First-principles data

| Crystal | Space group | Case | Theory | Remark | Result | experiment |
|---|---|---|---|---|---|---|
| ThIrGe3 | I4mm | - | r2SCAN | - | density 10.91 g/cm³; energy above competing phases 48 meV/atom; cohesive energy 5.59 eV/atom; states at Fermi level 0.32 per eV per atom | - |
| BaHgO2 | R-3m | - | r2SCAN+rVV10 | - | net moment 0.00 μB per atom | - |
| MgMo2S7 | P-421m | (001) surface | r2SCAN+rVV10 | - | ionization potential 6.79 eV | - |
| alpha-NaAlO$_2$ | - | - | HSE06 | - | calculated least direct gap 6.86 eV | - |
| thallium tin iodide (TlSnI3) | Cmcm | - | r2SCAN+rVV10 | - | energy of formation -0.61 eV per atom | - |
| hR24-WB$_3$ | - | - | r2SCAN | - | volume 9.1 Å³ per atom | - |
| RbBe$_2$F$_5$ | P4$_1$32, cubic | - | r2SCAN+U ΔSCF, scaled to measurement | - | estimated energy of Eu²⁺'s lowest 4f-5d absorption 3.30 eV | - |
| Nb4NiSn2Si | I4/mcm | interstitial He | r2SCAN | - | binding energy of one added He atom -3.22 eV; volume that one added He atom takes up 8.1 Å³; change of the cell's net moment with one He atom added 0.01 μB | - |
| SrLa$_4$Y$_5$ | P$\bar{6}$m2, hexagonal | (0001)-oriented surface | PBE | - | work function 2.32 eV | - |
| Li-doped SnSe (10^17.5 cm⁻³) grown at 350 °C with an anion share of 1 | - | - | VASP (PBEsol with hybrid band edges) | in holes, at the solubility limit | log10 of the doping limit per cm³ 19.24 | - |
| RhCuGa$_2$ | Cmme, orthorhombic | (100)-oriented surface | r2SCAN | - | surface energy 1.40 J/m² | - |
| YSCl | R$\bar{3}$m, rhombohedral | - | r2SCAN | - | volume 23.9 Å³ per atom | - |
| CaPtAl$_2$ | Cmcm, orthorhombic | - | PBE | - | energy of formation -0.85 eV per atom | - |
| KLiWO$_4$ | P6$_3$, hexagonal | - | r2SCAN | - | volume 17.5 Å³ per atom | - |
| Na2Si3O7 | C2/c | - | r2SCAN | - | calculated least direct gap 5.74 eV | - |
| Cu$_3$GeS$_3$Cl | R3m, rhombohedral | - | r2SCAN | - | density 4.22 g/cm³; energy above competing phases 55 meV/atom | - |
| K$_2$NaAlP$_2$ | Ibam, orthorhombic | - | an estimate of Eu²⁺'s light (r2SCAN+U ΔSCF and a learned potential's force constants) | - | estimated Stokes shift of Eu²⁺ 0.29 eV; estimated width of Eu²⁺'s emission band at 300 K 210 meV | - |
| In$_3$BrCl$_2$ | Cm, monoclinic | - | r2SCAN | - | density 4.18 g/cm³; energy above competing phases 57 meV/atom; cohesive energy 2.71 eV/atom | - |
| LuMgHfN$_3$ | Imm2, orthorhombic | - | r2SCAN | - | net moment 0.00 μB per atom | - |
| ZrO2: monoclinic ZrO2 with 3 C and 1 H added, and 2 O removed, in charge state +1, structure 0714e2 | - | - | Our DFT code (PBEsol) | - | energy from the start -5.31 eV | - |
| Ce$_3$Ru$_2$B$_2$N$_3$ | I4/mmm, tetragonal | - | r2SCAN+rVV10 | - | largest atomic moment 0.70 μB; magnetisation 0.23 T; size of the spin polarisation at Fermi level 60 %; lead of parallel spins over the best other order 10 meV per magnetic atom | - |
| GdLuAl2O6 | Pmn21 | - | r2SCAN | the magnetic order is undecided | largest atomic moment 6.85 μB; magnetisation 0.80 T; lead of parallel spins over the best other order 0.0 meV per magnetic atom | - |
| RbY(SO4)2 | P-3m1 | - | r2SCAN | - | depth of the self-trapped hole's level 3.02 eV; hole self-trapping energy 1.29 eV | - |
| K$_3$BaH$_5$ | P$\bar{3}$m1, trigonal | - | r2SCAN | - | density 2.19 g/cm³; energy above competing phases 24 meV/atom; cohesive energy 2.19 eV/atom | - |
| Ca$_2$Pd$_6$BH | Fm$\bar{3}$m, cubic | - | r2SCAN | - | density 8.30 g/cm³; cohesive energy 4.37 eV/atom; states at Fermi level 0.187 per eV per atom | - |
| NpAl4 | Imma | - | r2SCAN | - | largest atomic moment 3.63 μB; magnetisation 0.00 T; size of the spin polarisation at Fermi level 0.0 % | - |
| Al2O3: the α-Al2O3(0001) surface with 2 Cl and 2 H added, and 1 O removed, structure fd7359 | - | - | Our DFT code (PBEsol) | - | energy from the start -0.77 eV | - |
| CuScO$_2$–CuGaO$_2$ alloy (30% CuGaO$_2$) doped with Mg to 10^20.5 cm⁻³, grown at 450 °C, anion share 1, copper share 0.5 and a hydrogen partial pressure of 10^−0.5 bar, with a post-growth anneal at 450 °C | - | - | VASP (PBEsol with hybrid band edges) | hydrogen from H2 or its compound with the anion, whichever gives it the lower chemical potential | acceptor level 0.315 eV | - |
| BaCI | P2$_1$/c, monoclinic | - | rev-vdW-DF2 | - | energy of formation -0.88 eV per atom | - |
| LuNiC2 | Amm2 | - | r2SCAN+rVV10 | - | volume 11.3 Å³ per atom | - |
| CaYPt$_2$ | Fm$\bar{3}$m, cubic | - | r2SCAN | - | net moment 0.00 μB per atom | - |
| InCl | P4/nmm | - | r2SCAN+rVV10 | - | energy of formation -0.98 eV per atom | InCl (cubic, P213): formation enthalpy -186 kJ/mol |